Simulation summary

## Ge3Se2TeY6 [C2/m, #12]
r²SCAN+rVV10 results
bulk modulus: 70 GPa

## C4La3Ni [C2/m, #12]
DFT-r2SCAN results
colour CIELAB (L*): 73
colour CIELAB (a*): 7
colour CIELAB (b*): 11
colour CIELAB (C*): 13

## In2Ti9Zn [P4/mmm, #123]
DFT-r2SCAN results
magnetisation: 0.70 T
spin polarisation at Fermi level: 35 %

## AcInO6Te [P-31c, #163]
DFT-r2SCAN results
distance to the next valence band: 0.00 eV